[HSE03] ordered Ba0.5Sr0.5LaCo2O5 (space group #139): calculated VBM–CBM gap = 0.00 eV
[HSE06+D3] titanium bromide (TiBr2) (space group #8): calculated VBM–CBM gap = 1.09 eV